Computed values

We ran HSE06 on monoclinic Al₂AgLiTe₂Se₂ in C2 and found that its average bond length from Se to its 4 closest atoms is 2.518 angstrom and its average bond length from Te to its 4 closest atoms is 2.693 angstrom.

When monoclinic Hg₂Cd₂SeSTe₂ in Pm is calculated with r2SCAN, the average bond length from Se to its 4 closest atoms is 2.695 angstrom and the average bond length from S to its 4 closest atoms is 2.607 angstrom.

We ran HSE06 on monoclinic CdAg₂GeS₂Se₂ in C2 and found that its average bond length from Se to its 4 closest atoms is 2.599 angstrom.

When monoclinic Hg₂Cd₄S₃Se₃ in Cm is calculated with r2SCAN, the average bond length from Se to its 4 closest atoms is 2.651 angstrom.

We ran HSE06 on Ag2Al2SSe3 in C2 and found that its average bond length from Se to its 4 closest atoms is 2.537 angstrom.

We ran r2SCAN on monoclinic Hg₄CdSeS₂Te₂ in Cm and found that its average bond length from Se to its 4 closest atoms is 2.692 angstrom and its average bond length from S to its 4 closest atoms is 2.591 angstrom.

When orthorhombic CdMg₂Te₂Se in Cmc2₁ is calculated with r2SCAN, the average bond length from Se to its 4 closest atoms is 2.628 angstrom.

When monoclinic Ga₂CuLiSe₂S₂ in C2 is calculated with HSE06, the average bond length from Se to its 4 closest atoms is 2.444 angstrom and the average bond length from S to its 4 closest atoms is 2.340 angstrom.

We ran HSE06 on Cu2Al2SeS3 in C2 and found that its average bond length from Se to its 4 closest atoms is 2.417 angstrom and its average bond length from S to its 4 closest atoms is 2.302 angstrom.

We ran r2SCAN on Cu2Ga2Se3S in C2 and found that its average bond length from Se to its 4 closest atoms is 2.422 angstrom and its average bond length from S to its 4 closest atoms is 2.295 angstrom.

We ran r2SCAN on monoclinic GaHg₂AgSe₃S in Cm and found that its average bond length from Se to its 4 closest atoms is 2.609 angstrom and its average bond length from S to its 4 closest atoms is 2.501 angstrom.

When monoclinic Hg₃CdTeSe₃ in Cm is calculated with r2SCAN, the average bond length from Se to its 4 closest atoms is 2.684 angstrom and the average bond length from Te to its 4 closest atoms is 2.814 angstrom.

When monoclinic SnZnCu₂S₂TeSe in Cm is calculated with r2SCAN, the average bond length from Se to its 4 closest atoms is 2.479 angstrom and the average bond length from Te to its 4 closest atoms is 2.618 angstrom.

We ran HSE06 on Cd5ZnSe2S2Te2 in Cm and found that its average bond length from Se to its 4 closest atoms is 2.665 angstrom and its average bond length from S to its 4 closest atoms is 2.552 angstrom.

We ran r2SCAN on triclinic AlLuIn₂Se₂S₄ in P1 and found that its average bond length from Se to its 4 closest atoms is 2.703 angstrom.

We ran HSE06 on triclinic In₂Ag₂SeSTe₂ in P1 and found that its average bond length from Se to its 4 closest atoms is 2.656 angstrom.

When monoclinic Cu₂MgSiS₂Se₂ in C2 is calculated with r2SCAN, the average bond length from Se to its 4 closest atoms is 2.435 angstrom.

We ran HSE06 on triclinic In₂AgLiSeS₃ in P1 and found that its average bond length from Se to its 4 closest atoms is 2.604 angstrom.

When monoclinic Y₄Se₃STe₂ in C2 is calculated with HSE06, the average bond length from Se to its 4 closest atoms is 2.839 angstrom and the average bond length from S to its 4 closest atoms is 2.749 angstrom.

When AuCuInGaTeSe3 in P1 is calculated with PBEsol, the average bond length from Se to its 4 closest atoms is 2.516 angstrom.

When Zn7SeS5Te in Cm is calculated with HSE06, the average bond length from Se to its 4 closest atoms is 2.463 angstrom and the average bond length from S to its 4 closest atoms is 2.366 angstrom.

We ran r2SCAN on monoclinic ZnCu₂GeSe₂S₂ in C2 and found that its average bond length from Se to its 4 closest atoms is 2.423 angstrom and its average bond length from S to its 4 closest atoms is 2.291 angstrom.

We ran r2SCAN on monoclinic ZnCdMg₂SeS₃ in Cm and found that its average bond length from Se to its 4 closest atoms is 2.548 angstrom and its average bond length from S to its 4 closest atoms is 2.452 angstrom.

We ran r2SCAN on monoclinic Sn₂Sb₂Te₃Se₂ in Cm and found that its average bond length from Se to its 4 closest atoms is 2.951 angstrom and its average bond length from Te to its 4 closest atoms is 3.073 angstrom.

When Mg4STeSe2 in Amm2 is calculated with HSE06, the average bond length from Se to its 4 closest atoms is 2.592 angstrom.